DFT results

Task: estimate the ωB97X-D3(BJ) result for gaseous SbCl4⁺ (singlet, cation of: antimony tetrachloride).
Answer: Sb-Cl distance (center to ligand) 2.221 Å, smallest Cl-Sb-Cl angle 109 degrees and largest Cl-Sb-Cl angle 110 degrees

Q: What does PBEsol at r2SCAN's lattice give for a nearest-neighbor O(C)–O(i) pair in 4H-SiC in No. 186 (4H polytype, charge 0, C1 but nearly Cs symmetry, local vibrational mode: the 3rd highest of 3, mostly of atoms other than the defect's O and O, in a phonon gap) (remark: its lab check passed, but had no case like this)?
A: The harmonic wavenumber is 632 cm-1.

Q: What does r2SCAN meta-GGA give for Pca2₁ Hf0.5Zr0.5O2 with 3.12% Sr on cation sites, compensated by vacancies on 1.56% of O sites (film orientation (111), biaxial strain +3%, alloy model: one Zr16Hf15SrO63 SQS, domain state: single, tensor axes: 1 = long axis, 3 = P direction from the fluorite reference) (remark: not checked against measurements)?
A: The elastic constant C11 is 152 GPa, the elastic constant C22 is 335 GPa, the elastic constant C33 is 340 GPa, the elastic constant C23 is 90 GPa, the elastic constant C13 is 23 GPa and the elastic constant C12 is 48 GPa.

Q: What does LAK ΔSCF on r2SCAN geometries give for a hydroxyl's O at an O vacancy holding two H (charge +2) in amorphous indium zinc oxide with an atomic In:Zn ratio of 1:3 (remark: a learned potential made the glass; without the cell's charged background, about 0.2 eV higher per unit of positive charge)?
A: The core-level O 1s binding-energy shift (relative to its element's mean in the defect-free film, mean over 4 sites) is 1.63 eV, the core-level O 1s binding-energy shift (relative to its element's mean in the defect-free film, lowest of 4 sites) is 1.45 eV and the core-level O 1s binding-energy shift (relative to its element's mean in the defect-free film, highest of 4 sites) is 1.73 eV.

Q: What does r2SCAN meta-GGA give for an O atom (of a hydroxyl; neighbours Zn at 1.95 Å (which has 3 O), Zn at 1.98 Å (4 O), Zn at 2.26 Å (5 O); H at 0.975 Å; 0.98 Å from the defect) at an O vacancy holding two H (charge +2; as one H on metal and a hydroxyl; the missing O was bonded to 2 Ga and 1 Zn; nearest metals Ga at 1.7 Å, Ga at 2.1 Å, Zn at 2.2 Å, Zn at 3.3 Å and Zn at 3.5 Å) in amorphous gallium zinc oxide with an atomic Ga:Zn ratio of 1:1 (remark: such values missed their lab check; a learned potential made the glass)?
A: The quadrupole coupling C_Q of ¹⁷O is -5.89 MHz and the field-gradient asymmetry η is 0.72.

Q: What does r2SCAN meta-GGA give for a Zn atom (bonded to 5 O; 3.88 Å from the defect) at interstitial H (charge -1; as H on metal; nearest metals Zn at 1.7 Å, Zn at 1.7 Å, Zn at 1.8 Å, In at 2.9 Å and Zn at 3.3 Å) in amorphous In-Ga-Zn oxide (In:Ga:Zn = 5:1:6) (remark: not checked against measurements; a learned potential made the glass; usually not the lowest form at this charge; includes a lasting rearrangement of the glass; without the cell's charged background, about 0.2 eV higher per unit of positive charge; with the core hole its sign may differ)?
A: The initial-state Zn 1s binding-energy shift (relative to its element's mean in the defect-free film) is -0.13 eV and the initial-state Zn 1s binding-energy shift (relative to the same atom without the defect) is -0.17 eV.

Task: estimate the r2SCAN+rVV10 result for the reaction HfCp(NMe2)3 → Hf(C5H5)(NMe2)2* + NMe2* (HfCp(NMe2)3 = (cyclopentadienyl)tris(dimethylamido)hafnium) at a full inhibitor layer of trimethylamine (bound by NMe3 → C3H8N* + ½ H2; 3.2 per nm²), less one molecule per cell, on clean Ru(0001) (1.57 nm² of surface per supercell) (remark: an unconfirmed saddle; the inhibitors move aside, over an unknown barrier).
Answer: Bader charge of the reacting Ru atom at the transition state -0.15 e, Bader charge of the reacting Hf atom at the transition state 2.13 e and Bader charge of the reacting N atom at the transition state -1.12 e

Task: estimate the rev-vdW-DF2 result for the reaction MoO2(NH2)Cl2* → MoO2Cl2* + NH2* on Mo/N-terminated β-Mo2N(001) (remark: this method missed its lab check).
Answer: activation barrier from the adsorbed reactant 0.52 eV

Q: What does r2SCAN+rVV10 give for (3-aminopropyl)triethoxysilane adsorbed on bare TiN(100) (associative (non-dissociative) adsorption at 0.56 nm⁻²)?
A: The deformation energy of the surface is 0.15 eV, the deformation energy of the adsorbate is 0.44 eV, the interaction energy of the deformed adsorbate and surface is -3.04 eV and the nonlocal dispersion term of the adsorption energy is -1.11 eV.

Task: estimate the r2SCAN+rVV10 with HSE06 band edges result for the point defect Re(Mo) in 2H-MoS2.
Answer: zero phonon line (hole capture at charge 0) 1.08 eV, relaxation energy (hole capture at charge 0) 0.19 eV, mean phonon energy (hole capture at charge 0) 24 meV, lower bound on the Huang Rhys factor (hole capture at charge 0) 7.9, classical barrier to nonradiative capture (hole capture at charge 0) 1.07 eV and emission width at 300 K (hole capture at charge 0) 0.24 eV

Q: What does a mean-field microkinetic model on optB88-vdW//rev-vdW-DF2 (worse than guessing on published processes) give for thermal ALD of CuAl2 on Al-terminated θ-CuAl2(001) from Cu(hfac)2, then AlCl3, then H2 (doses: 10 Pa for 2 s then 100 Pa for 10 s then 100 Pa for 10 s, with 5 s purges, hfac: hexafluoroacetylacetonate) (remark: this model missed its lab check; the precursor already loosens a ligand as it lands; the model has no sink for the precursor's carbon, so any that stays limits growth; saturation is unsure, as dense layers rebuild the surface; no growth of CuAl2; that may be false, as this functional puts deposition too far uphill)?
A: The net Al growth per cycle (400 °C) is 0.00 atoms/nm² and the net Cu growth per cycle (400 °C) is 0.00 atoms/nm².

Q: What does transition-state theory on rev-vdW-DF2//r2SCAN+rVV10 give for the reaction [C2H3O2]* + Hf(NMe2)4 → NMe2* + [C2H3O2]Hf(NMe2)3* (Hf(NMe2)4 = tetrakis(dimethylamido)hafnium) at a full inhibitor layer of acetic acid (bound by AcOH + OH* → C2H3O2* + H2O; 4.1 per nm²) on amorphous TiO2 with 4.1 OH per nm² (1.46 nm² cell, gas at 10 Pa) (remark: not checked against measurements; a higher saddle may lie on the way; an unconfirmed saddle; one patch of a glass that a learned potential made; with estimated vibrations)?
A: The Arrhenius activation energy of the reaction from the adsorbed state (250 °C) is 0.77 eV, the log10 of the rate constant of the reaction from the adsorbed state in s⁻¹ (250 °C) is 5.7 and the log10 of the forward rate per site in s⁻¹, ignoring the reverse reaction (250 °C) is -5.6.

Task: estimate the ωB97M-V/SMD//B3LYP-D4 result for the oxidation of the In–As bond in In(OH)2(H2O)-AsH2 (a cluster model of InAs) by aqueous H2O2 in the presence of H3O⁺ (3 extra waters included explicitly, relative to the preassociated etchant at 1 M, multistep oxidation path) (remark: this method missed its lab check; the vibrations don't confirm a saddle; includes the metal's uptake of water; the metal may hold too few waters).
Answer: electronic energy of the fourth transition state relative to the separated reactants (In-As breaks) -375.4 kJ/mol

Task: estimate the r2SCAN meta-GGA result for Br on O's site in α-Al2O3 in R-3c (net spin 1 μB at charge +2 and 0 μB at charge +1, in a metastable form at charge +1) (remark: one charge is never the lowest (negative U); such energies were too low in their lab check).
Answer: vertical emission energy if radiative (electron capture at charge +2) 5.67 eV and vertical photoionization energy (hole release from charge +2) 1.48 eV

Task: estimate the r2SCAN-D4//ωB97X-D3(BJ) result for the gas-phase bond fission of PtI2 yielding PtI + I (remark: not checked against measurements; includes a large, rough spin-orbit shift).
Answer: bond dissociation energy at 0 K 3.14 eV

Q: What does B2GP-PLYP-D3(BJ)//ωB97X-D3(BJ) give for gaseous FeI2(CO)2 (name: dicarbonyldiiodoiron) (remark: not checked against measurements; a ground state's spin is unsure; spin-contaminated; probably a little low, as the bonds to iodine come out too short)?
A: The vertical electron affinity is 2.14 eV.

Task: estimate the ωB97X-D3(BJ) result for gaseous Ru(PF3)4⁺ (doublet, cation of: tetrakis(trifluorophosphine)ruthenium).
Answer: Hirshfeld charge on the Ru atom 0.11 e, Hirshfeld charge on each trifluorophosphine ligand 0.22 e, Hirshfeld spin population on the Ru atom 0.95 and Hirshfeld spin population on each trifluorophosphine ligand 0.01

Q: What does r2SCAN meta-GGA give for interstitial N at the coincidence interface of Al3Sc(111) with O-terminated α-quartz SiO2(0001) (one solute atom per 0.87 nm², matched at 3:4 surface cells, rotated by 30°, SiO2 strained by 1.7% and 1.7%) (remark: not checked against measurements; an idealized interface, with no sites tried inside the SiO2; the partner has distorted; a lower structure may exist)?
A: The segregation energy from an interstitial site in bulk Al3Sc (negative if bound) (most stable site) is -1.86 eV.

Q: What does transition-state theory on optB88-vdW//r2SCAN+rVV10 give for the reaction HfCl4 → HfCl3* + Cl* on Mo(110), with half a layer of O in threefold hollows (2×1) (1.12 nm² cell, gas at 10 Pa) (remark: r2SCAN+rVV10 missed its lab check on sticking probabilities; an upper limit; no saddle was found)?
A: The log10 of the reaction probability per collision (250 °C) is 0.0.

Q: What does DFT-LDA give for O-deficient monoclinic Hf0.5Zr0.5O2 (P21/c) with 1.56% of O sites vacant and uncompensated (in-plane lattice fixed to the polar phase's (001) plane at 0% biaxial strain, most stable orientation of this phase, one Hf16Zr16O63 special quasirandom structure) (remark: not checked against measurements)?
A: The shortest edge of the pseudocubic cell is 4.997 Å, the middle edge of the pseudocubic cell is 5.197 Å and the longest edge of the pseudocubic cell is 5.207 Å.

Task: estimate the HISS result for substitutional Cl at the O site in amorphous InGaZnO4 (mean over sites, Fermi level at the conduction band minimum, against ½Cl2 and ½O2) (remark: a learned potential made the glass; not checked against measurements; some of its traps are shallow in r2SCAN, and may ionise in a larger cell).
Answer: formation energy (charge -1) 3.05 eV

Task: estimate the r2SCAN molecular dynamics result for a primary knock-on silicon atom in Si in No. 227 (PKA coordinated by 4 Si, 144-atom supercell, 0 K, recoil direction [-0.04 -0.73 1], 35° from the direction to a bonded neighbor, impact parameter 0.6 Å with the Si atom 3.8 Å ahead).
Answer: farthest excursion of the struck atom (after a recoil of 20.6 eV) 5.02 Å, farthest excursion of the struck atom (after a recoil of 24.8 eV) 5.14 Å, farthest excursion of the struck atom (after a recoil of 27.1 eV) 5.07 Å and farthest excursion of the struck atom (after a recoil of 29.7 eV) 5.11 Å

Q: What does ωB97M-V//ωB97X-D3(BJ) give for the gas-phase dissociation MoPhF5⁺ (rearranged) → MoF5 + Ph⁺ (remark: not checked against measurements)?
A: The dissociation energy at 0 K is 1.51 eV.

Task: estimate the r2SCAN with HSE06 band edges result for the point defect Cu(i) in ordered Ge0.25Si0.75 in No. 115 (chemically ordered alloy, elemental reservoirs (Δμi = 0 for all species)) (remark: a lower state may be missing; not checked against measurements).
Answer: formation energy with Fermi level in mid gap 1.50 eV and most stable charge with Fermi level in mid gap 1 e

Q: What does r2SCAN+rVV10//rev-vdW-DF2 give for OH on CO-precovered Rh(111) (6.0 CO/nm²) (slab area 1.01 × 10⁻¹⁴ cm² per cell) (remark: the same calculation in rev-vdW-DF2 missed its lab check on clean surfaces; the slab's lower magnetic state isn't used)?
A: The formation energy (against H2O(g) and H2(g)) is -0.25 eV and the change in adsorption energy from the clean surface (positive if weaker) is -0.06 eV.

Task: estimate the PBEsol on HSE06 geometries result for the point defect N(O) in ferroelectric orthorhombic HfO2 (charge 0, spin 1/2, on the O site with 3 Hf at a mean 2.10 Å, about C1 symmetry, nucleus: Hf with 1 N at 2.10 Å and 6 O at 2.11 to 2.24 Å, 2.1 Å from the atom with the most spin) (remark: the electron may be partly the host's own; the isotropic part lacks core polarization).
Answer: isotropic ¹⁷⁷Hf hyperfine coupling a -20.7 MHz and axial ¹⁷⁷Hf hyperfine coupling b (A∥ = a + 2b) 0.49 MHz

Q: What does HSE06-D3(BJ)//r2SCAN+rVV10 with a ωB97M-V cluster correction give for the etch step (*O)SiF3 + HF(g) → *OH + SiF4(g) (HF breaking the last Si-O back bond; once the site has reacted with 1 HF) on SiO2 (amorphous, F coverage 4.1 nm⁻²) (reacting Si initially has nearest neighbors F at 1.56, 1.57 and 1.57 Å and O at 1.61 Å and loses its bond to the one at 1.61 Å, 1.45 nm² cell) (remark: not checked against measurements; one patch of a glass that a learned potential made; one site of one small amorphous model; the surface is metastable, as it has a lower form)?
A: The adsorption energy before reaction (negative if bound) is -0.23 eV, the reaction energy (from the separated reactants to the separated products) is -0.25 eV, the reaction energy (from the separated reactants to the adsorbed products, before desorption) is -0.44 eV and the desorption energy of the gaseous product is 0.19 eV.

Q: What does GGA-PBEsol give for a pseudomorphic Nb overlayer on Ru(0001) (remark: the same calculation in r2SCAN+rVV10 missed its lab check on wetting; the program warned about an electronic state)?
A: The binding energy per atom of the first monolayer against free atoms (positive if bound) is 7.61 eV.

Q: What does HSE06 hybrid DFT give for the point defect Ti(Zr) in monoclinic ZrO2 (charge +2, spin 1, about C1 symmetry, nucleus: O with 3 Zr at 2.06 to 2.14 Å, 4.99 Å from the atom with the most spin) (remark: a lower, rearranged state exists)?
A: The isotropic ¹⁷O hyperfine coupling a is -2.87 MHz, the axial ¹⁷O hyperfine coupling b (A∥ = a + 2b) is -3.33 MHz, the net spin on the atom (in its Voronoi cell) is 0.037 electrons, the net s spin on the atom (in its PAW sphere) is 0.001 electrons and the net p spin on the atom (in its PAW sphere) is 0.034 electrons.

Q: What does harmonic transition-state theory on rev-vdW-DF2 give for the reaction TaH2(Cp)* → TaH(Cp)* + H* on Si-terminated TaSi2(10-12) (remark: this method missed its lab check on barriers; the surface itself rearranges)?
A: The log10 of the forward rate constant in s⁻¹ (200 °C) is 10.8, the log10 of the forward rate constant in s⁻¹ (300 °C) is 11.2 and the log10 of the forward rate constant in s⁻¹ (400 °C) is 11.5.

Task: estimate the r2SCAN + transition-state theory with a kT/h prefactor result for near-interfacial V_O in an amorphous HfO2/InGaZn4O7 bilayer, both layers amorphous (1.8 Å into the amorphous InGaZn4O7 from interface 1, total charge +1, reaction: H in the O vacancy → the vacancy + H on a nearby anion) (remark: one path at one site in one model; not checked against measurements).
Answer: log10 of the zero-point-corrected forward rate per second (at 125 °C) -1.8 and log10 of the zero-point-corrected forward rate per second (at 400 °C) 4.4

Task: estimate the r2SCAN-D4/SMD//B3LYP-D4 with 12 explicit outer waters result for the reaction of aqueous [BiF(H2O)7]2+ with F- to form [BiF2(H2O)5]+ and 2 H2O (remark: the same calculation in ωB97M-V/SMD missed its lab check; the method's mean absolute error on like measurements is 1.9 log units).
Answer: log10 of the binding constant at 25 °C 3.5